Computed values

amorphous InGaZnO4 (cooled at 270 K/ps), Zn atom (bonded to 4 O; 3.79 Å from the defect) at interstitial H (charge -1; as a hydroxyl; nearest metals Ga at 2.6 Å, Zn at 2.6 Å, Ga at 2.7 Å, Zn at 2.7 Å and In at 3.0 Å); r²SCAN (remark: such values missed their lab check; a learned potential made the glass; it may ionize in a larger cell; metals trap two of the electrons, and in HSE06 such forms are almost never as stable as charge +1; includes a lasting rearrangement of the glass); C_Q(⁶⁷Zn) 29.7 MHz; EFG tensor asymmetry 0.34